When Fe-site Co (Co(Fe)) in BaFeO3 (No. 221) (x_Co = 12.5%) is calculated with HSE06, the net spin magnetization integrated over the cell is 27 Bohr magnetons and the largest local spin magnetic moment μ_spin is 3.767 Bohr magnetons.
We ran PBEsol on V2CuGa (No. 11) (remark: without LO-TO splitting) and found that its highest Γ-point phonon frequency is 318 cm-1.
We ran B3LYP on Sc2InF7 (No. 65) and found that its optical transition energy (median) is 10.35 eV.
We ran PBEsol on Ir-site Co (Co(Ir)) in BaIr2RhGa4 (No. 166) (site fraction 1/8) and found that its average DOS within approximately ±0.4 eV of the Fermi level is 0.459 states/eV per atom.
We ran PBEsol on a 2D form of Y2CI2 and found that its ionization energy is 5.0 eV.
When a (110)-oriented surface of Hf3Nb2C3N2 (No. 139) (9.0 Å thin film) is calculated with HSEsol (remark: doubtful: it includes the strain energy of another functional's geometry), the surface energy per unit area is 1.8 J m⁻².
When the (101) surface of UCuSb2 (P4/nmm) (3.9 Å film) is calculated with BEEF-vdW, the magnetic moment is 0.7 μ_B/atom.
When SrMnZrN3 (No. 11) is calculated with r2SCAN (remark: doubtful), the softest optical mode frequency at q = 0 (negative if unstable) is 91.34 cm-1.
We ran r²SCAN+D4 on a (010)-oriented surface of Rb2Cd2OSe2 (No. 12) (8.5 Å thin film) and found that its ionization energy is 4.6 eV.
We ran r2SCAN on HPN2 (No. 19) and found that its computed width of the largest electronic gap close to EF is 5.408 eV and its computed highest occupied to lowest unoccupied eigenvalue gap is 5.408 eV.
When the (100) surface of La3Mn2N5 (Immm) (3.6 Å film) is calculated with PBEsol+SOC (remark: not the ground state), the average DOS within approximately ±0.2 eV of the Fermi level is 0.310 states/eV per atom, the largest local spin magnetic moment μ_spin is 3.317 Bohr magnetons and the maximum absolute site-resolved orbital moment m_orb is 0.019 Bohr magnetons.
When a (010)-oriented surface of Mg2AgInSe4 (No. 8) (4.3 Å thin film) is calculated with HSE06, the ionization energy is 6.4 eV.
When a (110)-cut slab of PtAg3Zn4 (≈8 Å thick, Ag → Cu substitution at the outermost Ag sites) is calculated with PBEsol, the computed E_gap is 0.0 eV.
We ran mBEEF on the (110) surface of TiTa2Nb2 (C2/m) (4.3 Å film) and found that its average DOS within approximately ±0.2 eV of the Fermi level is 1.351 states/eV per atom.
When a neutral vacancy on the Cs sublattice (V(Cs)) in Cs2MoCl4I2 (No. 139) (periodic cell with 36 atoms) is calculated with r2SCAN, the mean outward relaxation of the nearest neighbours around the defect is 0.048 Å and the largest displacement magnitude among host-lattice atoms is 0.106 Å.
When Cs2CaZn2Se2S2 (No. 12) is calculated with r2SCAN, the effective mass of electrons is 0.30 m0.
We ran LDA on Cd substituting for Ag (site 3 of 6) in Ag2Cu (P3m1) (1 in 24) (remark: doubtful: it includes the strain energy of another functional's geometry) and found that its energy of substitution is -0.2 eV.
We ran PET-MAD-S 1.6 (machine-learned potential) on neutral Ag on the Pb site (Ag(Pb)) in Cs2AgPbCl6 (No. 87) (vs. pure elements, 40 atoms/cell) and found that its ΔEf is 2.4 eV.
When Pt-site Li (Li(Pt)) (next to 3 Pt and 3 Te) in Pt2Te3 (No. 12) (site fraction 1/12) is calculated with r2SCAN (remark: doubtful: it includes the strain energy of another functional's geometry), the energy of substitution is 0.7 eV.
We ran HISS on a (0001)-oriented surface of PdCu3 (No. 194) (8.4 Å thin film) and found that its computed E_gap is 0.0 eV. When bulk PdCu3 (Fm-3m) is measured, the band gap is 0 eV (a metal, no gap).
We ran LDA on Rb2LiRhH6 (No. 164) and found that its effective mass of electrons is 0.96 m0.
We ran HSE06 on Tl2MnSnCl6 (R-3) (remark: not the ground state) and found that its computed E_gap is 2.8 eV.
When AgCd2AlO4 (No. 121) is calculated with PBEsol, the average DOS within approximately ±0.2 eV of the Fermi level is 0.206 states/eV per atom.
We ran HSE06 on a neutral vacancy on the Pd sublattice (V(Pd)) (9-fold site) in MgZrPd (No. 157) (vs. pure elements, 27 atoms/cell) (remark: doubtful: it includes the strain energy of another functional's geometry) and found that its ΔEf is 3.1 eV.
We ran PBEsol on Ag2GaAl6 (No. 12) (remark: without LO-TO splitting) and found that its highest Γ-point phonon frequency is 283 cm-1.
We ran PBEsol on Al-site Pb (Pb(Al)) in Ga4AlAsSb4 (No. 160) (site fraction 1/4) and found that its average DOS within approximately ±0.4 eV of the Fermi level is 0.112 states/eV per atom.
When a neutral P vacancy in CaPtP (P-3m1) (54-atom cell, from the pure elements) is calculated with PBEsol (remark: doubtful), the ΔEf is 3.1 eV.
When Nb5Pt (No. 2) is calculated with PBEsol, the bulk modulus is 206 GPa.
We ran vdW-DF on Sc substituting for Lu in fergusonite LuNbO4 (C2/c) (1 in 4) (remark: doubtful: it includes the strain energy of another functional's geometry) and found that its energy of substitution is 0.6 eV.
When a neutral vacancy on the Al sublattice (V(Al)) in Hf2Zr2Al3 (No. 65) (periodic cell with 28 atoms) is calculated with r²SCAN+SOC, the average DOS within approximately ±0.4 eV of the Fermi level is 0.593 states/eV per atom.
We ran r2SCAN on a (010)-oriented surface of HfNb2MoC4 (No. 12) (4.7 Å thin film) and found that its surface energy per unit area is 3.2 J m⁻².
We ran HSE06 on CoPSe (P21/c) and found that its effective mass of electrons is 0.65 m0.